| formula | symmetry | theory | calculated smallest valence-to-conduction band separation at the same k-point [eV] | lab value |
|---|---|---|---|---|
| LiVHP3O10 | Pca2_1 | r2SCAN+U+rVV10 | 1.70 | - |
| Y6MgSi2S14 | P3 | HSE | 3.17 | Y6MgSi2S14 (hexagonal, P63): band gap = 2.26 eV |